Crystal	Symmetry	System	Theory	Remark	Result
Pd2NiGe4	R-3m	(11-20) surface, 9.6 Å film	HSE06	doubtful: it includes the strain energy of another functional's geometry	surface energy 0.97 J/m²
Cd4ZnS5	I-4	N substituting for S (next to 4 Cd), 20% N	BEEF-vdW	-	calculated max. energy gap near EF 0.954 eV; calculated E_gap (HOMO-LUMO) 0.000 eV
Ti8AlS9	R3m	far pair	PET-OMat-S (machine-learned potential)	doubtful: the cell, or its vacuum, may be too small for this result	pair interaction energy (negative = attractive) 0.051 eV
Ga2Cu2MgSr(11-20) slab	P-3m1	4.3 Å thick film	r²SCAN	-	mean nearest-neighbour distance 2.611 Å; slab thickness between the outermost nuclei 2.604 Å; minimum distance between any two atoms 2.412 Å
Cu2Ni2Co	P-3m1	palladium-for-cobalt substitution, sublattice concentration 1/7	HSE06	doubtful: the cell isn't fully relaxed	DOS near EF (about ±0.4 eV) 0.289 states/eV per atom; spin polarization near the Fermi level -16.94 %; total magnetization of the cell 26.7 μ_B; maximum local spin moment 2.298 μ_B
K4AgCl5	I4	(100) surface, 9.5 Å film	PBEsol+D3	-	valence band maximum below the vacuum level 4.90 eV
Rh2Sc7Se2	-	thin (010)-oriented layer, slab thickness of about 14 Å, indexed in the ordered cell, Rh atoms nearest the surface replaced with Ir	r²SCAN	-	DOS near EF (about ±0.2 eV) 0.848 states/eV per atom
ω-Ti	-	substitutional nickel (14-fold site), sublattice concentration 1/36	r²SCAN	-	lattice constant a 4.553 Å; cell length c 2.798 Å; ⟨dNN⟩ (dopant site, 14-fold coordination) 2.927 Å; change in cell volume per atom -1.575 %
Zn2Mg2S3Se	R3m	indium-for-zinc substitution (next to 4 S), sublattice concentration 1/8	r²SCAN	-	substitutional energy 1.69 eV
Ti2AlC	R-3m	neutral Ti vacancy, 28-atom cell, from the pure elements	HSE06	doubtful: it includes the strain energy of another functional's geometry	E_f 5.37 eV
LiBC2O4F2	Cmcm	-	DD-PBE0	-	calculated max. energy gap near EF 9.083 eV; calculated E_gap (HOMO-LUMO) 9.083 eV
Cu2MgO4	I41/amd	neutral vacant magnesium site, 28-atom host supercell	HISS	doubtful	calculated max. energy gap near EF 1.086 eV